formula, space group, system, theory, remark, result
Be2BiI, P3m1, "(11-20) surface, 6.2 Å film", r2SCAN, "doubtful: the cells may differ in a second way, such as a distortion that only some of them made, so their differences needn't come from the stated change", E_vac − E_VBM 4.3 eV
Cd3SeTe2, "Imm2, no. 44", "(010) slab, film thickness 20.6 Å", PBEsol, doubtful: it includes the strain energy of another functional's geometry, surface energy 0.3 J/m²